Calculated properties

At the rev-vdW-DF2 level, SiF2I2 on Ni-terminated δ-Ni2Si(100), indexed with b < a < c shows a shortest interfacial I–Ni bond, adsorbate I to surface Ni of 2.53 Å, a r(F–Si) within the adsorbate of 1.59 Å and a r(Si–I) within the adsorbate of 2.47 Å.
According to rev-vdW-DF2, CH3I adsorbed on Ni(111) has a shortest interfacial I–Ni bond, adsorbate I to surface Ni of 2.57 Å, a r(C–H) within the adsorbate of 1.09 Å and a r(C–I) within the adsorbate of 2.23 Å.